First-principles data

formula, system, method, remark, result
a-Al2O3/a-InGaZnO4 stack, "O vacancy with added N (charge -1; 2.5 Å into the amorphous InGaZnO4 from the interface; nearest its centre are N at 0.0 Å, Ga at 1.9 Å and Zn at 1.9 Å) in a stack", PBEsol on HSE06 geometries, atoms' shifts narrowly missed their lab check; one small model of the interface; includes a wider rearrangement of the stack, "initial-state O 1s binding-energy shift caused by the defect (one atom 3.5 Å from the defect's centre) -0.27 eV; initial-state O 1s binding-energy shift caused by the defect (one atom 3.7 Å from the defect's centre, the 3rd highest in value of 3 sorts there) -0.57 eV; initial-state O 1s binding-energy shift caused by the defect (one atom 3.7 Å from the defect's centre, the 2nd highest in value of 3 sorts there) -0.35 eV; initial-state O 1s binding-energy shift caused by the defect (one atom 3.7 Å from the defect's centre, the highest in value of 3 sorts there) -0.15 eV"
Al2O3/Al0.25Ga0.75N(0001) interface, "N vacancy (charge +3; 1.5 Å into the Al0.25Ga0.75N from the interface at the Ga face (0001) of Al0.25Ga0.75N; nearest its centre are O at 0.1 Å, Ga at 1.9 Å and Al at 2.0 Å) in a stack", PBEsol on HSE06 geometries, atoms' shifts narrowly missed their lab check; one small model of the interface; the glass has partly ordered; includes a wider rearrangement of the stack; atoms move off their sites, initial-state O 1s binding-energy shift caused by the defect (one atom 0.1 Å from the defect's centre) 2.50 eV; initial-state Ga 2p binding-energy shift caused by the defect (one atom 1.9 Å from the defect's centre) 1.93 eV; initial-state Al 2p binding-energy shift caused by the defect (one atom 2.0 Å from the defect's centre) 1.30 eV; initial-state Ga 2p binding-energy shift caused by the defect (one atom 2.0 Å from the defect's centre) 1.16 eV; initial-state Ga 2p binding-energy shift caused by the defect (one atom 2.2 Å from the defect's centre) 1.41 eV; initial-state O 1s binding-energy shift caused by the defect (one atom 2.9 Å from the defect's centre) 0.94 eV
nitrided SiO2 on the (0001) and (000-1) faces of 4H-SiC, "interstitial O (charge 0; 0.5 Å into the 4H-SiC from the interface at the C face (000-1) of 4H-SiC; nearest its centre are O at 0.0 Å, C at 1.4 Å and Si at 1.6 Å) in a stack", PBEsol on HSE06 geometries, atoms' shifts narrowly missed their lab check; one small model of the interface; a lower structure may be missing, initial-state O 1s binding-energy shift caused by the defect (one atom 2.7 Å from the defect's centre) -0.11 eV; initial-state Si 2p binding-energy shift caused by the defect (one atom 2.7 Å from the defect's centre) -0.13 eV; initial-state Si 2p binding-energy shift caused by the defect (one atom 2.8 Å from the defect's centre) 0.04 eV; initial-state C 1s binding-energy shift caused by the defect (one atom 2.9 Å from the defect's centre) 0.16 eV; initial-state C 1s binding-energy shift caused by the defect (one atom 3.0 Å from the defect's centre) 0.25 eV; initial-state Si 2p binding-energy shift caused by the defect (one atom 3.0 Å from the defect's centre) 0.15 eV
orthorhombic-phase Hf0.5Zr0.5O2 with TiN(111) top and bottom electrodes and 5.6 O atoms added per nm², "La on Hf's site (2.8 Å into the orthorhombic Hf0.5Zr0.5O2 from the electrode's outer plane that the polarization points towards; nearest its centre are La at 0.0 Å, O at 2.2 Å and O at 2.3 Å) in a stack", PBEsol on r2SCAN geometries, atoms' shifts narrowly missed their lab check; one small model of the interface; the oxide has a head-to-head domain wall, "initial-state O 1s binding-energy shift caused by the defect (one atom 2.2 Å from the defect's centre) -0.32 eV; initial-state O 1s binding-energy shift caused by the defect (one atom 2.3 Å from the defect's centre) -0.25 eV; initial-state O 1s binding-energy shift caused by the defect (one atom 2.4 Å from the defect's centre, the lower in value of 2 sorts there) -0.39 eV; initial-state O 1s binding-energy shift caused by the defect (one atom 2.4 Å from the defect's centre, the higher in value of 2 sorts there) -0.33 eV; initial-state O 1s binding-energy shift caused by the defect (one atom 2.5 Å from the defect's centre, the lower in value of 2 sorts there) -0.28 eV; initial-state O 1s binding-energy shift caused by the defect (one atom 2.5 Å from the defect's centre, the higher in value of 2 sorts there) -0.16 eV"
model structure 2 for the SiO2-on-Si(110) system, "Si dangling bond (backed by three Si, a centre of the Pb family) (charge -1; 0.9 Å into the Si from the interface; nearest its centre are Si at 0.0 Å, Si at 2.4 Å and Si at 2.4 Å) in a stack", PBEsol on HSE06 geometries, atoms' shifts narrowly missed their lab check; one small model of the interface, "initial-state O 1s binding-energy shift caused by the defect (one atom 3.5 Å from the defect's centre, the higher in value of 2 sorts there) -0.38 eV; initial-state Si 2p binding-energy shift caused by the defect (one atom 3.7 Å from the defect's centre, the lower in value of 2 sorts there) -0.39 eV; initial-state Si 2p binding-energy shift caused by the defect (mean over 2 atoms 3.7 Å from the defect's centre, the higher in value of 2 sorts there) -0.33 eV; initial-state O 1s binding-energy shift caused by the defect (one atom 3.7 Å from the defect's centre) -0.37 eV; initial-state Si 2p binding-energy shift caused by the defect (one atom 3.8 Å from the defect's centre) -0.37 eV; initial-state Si 2p binding-energy shift caused by the defect (one atom 3.9 Å from the defect's centre) -0.31 eV"
TaN(001)/amorphous HfO2/TaN(001) with an excess of 4.8 O atoms nm⁻², "O vacancy (3.8 Å into the amorphous HfO2 from the electrode's outer plane; nearest its centre are O at 1.8 Å, O at 1.9 Å and O at 2.0 Å) in a stack", PBEsol on r2SCAN geometries, "atoms' shifts narrowly missed their lab check; one small model of the interface; the stack has a lower, rebuilt form", "initial-state O 1s binding-energy shift caused by the defect (mean over 3 atoms 3.7 Å from the defect's centre, the higher in value of 2 sorts there) 0.00 eV; initial-state Hf 4f binding-energy shift caused by the defect (one atom 3.7 Å from the defect's centre) 0.23 eV"
monoclinic HfO2(010) between TiN(001) electrodes, "Y on Hf's site (2.8 Å into the monoclinic HfO2(010) from the electrode's outer plane; nearest its centre are Y at 0.0 Å, O at 2.1 Å and O at 2.2 Å) in a stack", PBEsol on r2SCAN geometries, "atoms' shifts narrowly missed their lab check; one small model of the interface; the stack has a lower, rebuilt form", "initial-state O 1s binding-energy shift caused by the defect (one atom 2.7 Å from the defect's centre) 0.02 eV; initial-state N 1s binding-energy shift caused by the defect (one atom 2.9 Å from the defect's centre) -0.01 eV; initial-state Hf 4f binding-energy shift caused by the defect (one atom 3.3 Å from the defect's centre) -0.10 eV; initial-state Ti 2p binding-energy shift caused by the defect (one atom 3.3 Å from the defect's centre) 0.08 eV; initial-state Hf 4f binding-energy shift caused by the defect (one atom 3.4 Å from the defect's centre, the lower in value of 2 sorts there) -0.23 eV; initial-state Hf 4f binding-energy shift caused by the defect (one atom 3.4 Å from the defect's centre, the higher in value of 2 sorts there) -0.08 eV"
amorphous HfO2 on amorphous SiO2, "interstitial H (charge -1; 0.9 Å into the amorphous SiO2 from the interface; nearest its centre are H at 0.0 Å, Si at 1.6 Å and Hf at 2.0 Å) in a stack", PBEsol on HSE06 geometries, atoms' shifts narrowly missed their lab check; one small model of the interface, "initial-state O 1s binding-energy shift caused by the defect (one atom 2.4 Å from the defect's centre, the higher in value of 2 sorts there) -0.19 eV; initial-state O 1s binding-energy shift caused by the defect (mean over 2 atoms 3.1 Å from the defect's centre) -0.06 eV; initial-state O 1s binding-energy shift caused by the defect (one atom 3.2 Å from the defect's centre, the lower in value of 2 sorts there) -0.75 eV; initial-state O 1s binding-energy shift caused by the defect (one atom 3.2 Å from the defect's centre, the higher in value of 2 sorts there) -0.08 eV; initial-state Si 2p binding-energy shift caused by the defect (one atom 3.2 Å from the defect's centre) -0.53 eV; initial-state Si 2p binding-energy shift caused by the defect (one atom 3.3 Å from the defect's centre) -0.08 eV"
amorphous HfO2 on amorphous Al2O3, "interstitial H (charge +1; 1.9 Å into the amorphous Al2O3 from the interface; nearest its centre are H at 0.0 Å, O at 1.0 Å and O at 2.3 Å) in a stack", PBEsol on HSE06 geometries, atoms' shifts narrowly missed their lab check; one small model of the interface, "initial-state O 1s binding-energy shift caused by the defect (one atom 3.3 Å from the defect's centre, the higher in value of 2 sorts there) 0.76 eV; initial-state Hf 4f binding-energy shift caused by the defect (one atom 3.4 Å from the defect's centre) 0.21 eV; initial-state O 1s binding-energy shift caused by the defect (one atom 3.4 Å from the defect's centre) 0.17 eV"
a-Al2O3 between two Mo(110) contacts (6.2 extra O/nm²), "Mg on Al's site (2.5 Å into the amorphous Al2O3 from the electrode's outer plane; nearest its centre are Mg at 0.0 Å, O at 1.9 Å and O at 2.0 Å) in a stack", PBEsol on r2SCAN geometries, "atoms' shifts narrowly missed their lab check; one small model of the interface; the stack has a lower, rebuilt form", "initial-state O 1s binding-energy shift caused by the defect (one atom 1.9 Å from the defect's centre) -0.87 eV; initial-state O 1s binding-energy shift caused by the defect (one atom 2.0 Å from the defect's centre, the 3rd highest in value of 3 sorts there) -0.80 eV; initial-state O 1s binding-energy shift caused by the defect (one atom 2.0 Å from the defect's centre, the 2nd highest in value of 3 sorts there) -0.58 eV; initial-state O 1s binding-energy shift caused by the defect (one atom 2.0 Å from the defect's centre, the highest in value of 3 sorts there) -0.18 eV; initial-state O 1s binding-energy shift caused by the defect (one atom 2.3 Å from the defect's centre) -0.10 eV; initial-state Al 2p binding-energy shift caused by the defect (one atom 2.8 Å from the defect's centre) -0.48 eV"
HfO2/SiO2/Si(001), "Si dangling bond (backed by three Si) (charge 0; spin moment 1 μB; 0.6 Å into the Si from the Si/SiO2 interface at the channel's upper face; nearest its centre are Si at 0.0 Å, Si at 2.3 Å and Si at 2.4 Å) in a stack", PBEsol on HSE06 geometries, atoms' shifts narrowly missed their lab check; one small model of the interface, initial-state O 1s binding-energy shift caused by the defect (one atom 4.3 Å from the defect's centre) -0.01 eV
a-HfO2/a-In3GaZn2O8 stack, "O vacancy with added H (charge +3; 0.3 Å into the amorphous HfO2 from the interface; nearest its centre are H at 0.0 Å, O at 1.0 Å and O at 1.9 Å) in a stack", PBEsol on HSE06 geometries, atoms' shifts narrowly missed their lab check; one small model of the interface; includes a wider rearrangement of the stack; atoms move off their sites; the passivant doesn't stay bonded at the defect, "initial-state O 1s binding-energy shift caused by the defect (one atom 2.6 Å from the defect's centre) 0.36 eV; initial-state Hf 4f binding-energy shift caused by the defect (one atom 2.8 Å from the defect's centre) 0.54 eV; initial-state Zn 2p binding-energy shift caused by the defect (one atom 2.9 Å from the defect's centre) 1.61 eV; initial-state O 1s binding-energy shift caused by the defect (one atom 3.1 Å from the defect's centre, the lower in value of 2 sorts there) 0.31 eV; initial-state O 1s binding-energy shift caused by the defect (one atom 3.1 Å from the defect's centre, the higher in value of 2 sorts there) 0.38 eV; initial-state O 1s binding-energy shift caused by the defect (one atom 3.2 Å from the defect's centre) 0.62 eV"